{"compound": "Cu", "space_group": "Fm-3m", "system": "cleavage through a sheet of Sn on Cu sites in the (111) plane, 9.04 Sn per nm² or 1 per 2 primitive cells of the plane, neutral cell, cut between atomic planes 2.06 Å apart, with Sn in the crystal before cleaving", "method": "DFT-r2SCAN", "remark": "the guests by themselves already part the crystal", "partial charge on tin from Bader analysis [e]": 0.21, "d_min(Sn-Sn) [Å]": 2.527, "expansion perpendicular to the sheet [Å]": 1.20}